Computed values

hexagonal ZnAuTi4C2 [P-6m2], aluminum atom occupying a zinc lattice site (Al_Zn), 1 out of 4 | HSE12s | density of states within about 0.4 eV of the Fermi level: 0.470 states/eV per atom